PtTeS, sheet | SevenNet-l3i5 (machine-learned potential) (remark: doubtful: the cell and its end members may not have kept one structure) | mixing energy relative to isostructural PtTe2 and PtS2 sheets 27.42 meV atom⁻¹